C14H10Br2 in P21/c, #14, at 0.5 GPa | HSE06+D3 | longest distance from Br to its first shell of neighbours: 1.901 Å | change in volume: -4.207 %